According to r²SCAN, a thin (110)-oriented layer of Mn2PdNi (thickness ≈ 8 Å, indices referred to the ordered cell) has a density of states N(E) averaged over approximately EF ± 0.2 eV of 0.539 states/eV per atom, a spin polarisation of the electronic states near the Fermi level of -40.06 % and a largest atomic spin magnetic moment of 3.997 Bohr magnetons. According to GGA-PBEsol, the corundum-type Ti2O3(0001) surface (R-3c, #167) (thickness t = 7.0 Å) has a density of states N(E) averaged over approximately EF ± 0.2 eV of 1.246 states/eV per atom. According to DFT-LDA, the (11-20) surface of ZnGePAs (R3m) (5.9 Å film) has a density of states N(E) averaged over approximately EF ± 0.2 eV of 0.300 states/eV per atom. At the vdW-DF-cx level, the Mo2Re(100) surface (Fmmm, #69) (thickness t = 6.2 Å) shows a density of states N(E) averaged over approximately EF ± 0.2 eV of 0.628 states/eV per atom. According to PBE+D3(BJ), a two-dimensional structure of SiTe2 (P-3m1, #164) (1-layer slab) has a density of states N(E) averaged over approximately EF ± 0.2 eV of 0.441 states/eV per atom. According to DFT-LDA, the CSi4(110) surface (C2/m, #12) (thickness t = 4.8 Å) (remark: doubtful) has a density of states N(E) averaged over approximately EF ± 0.2 eV of 0.194 states/eV per atom. At the RPBE level, beta-WP2 shows a density of states N(E) averaged over approximately EF ± 0.2 eV of 0.184 states/eV per atom. According to GGA-PBE, the TaIrSi(010) surface (Pnma, #62) (thickness t = 7.6 Å) has a density of states N(E) averaged over approximately EF ± 0.2 eV of 0.683 states/eV per atom.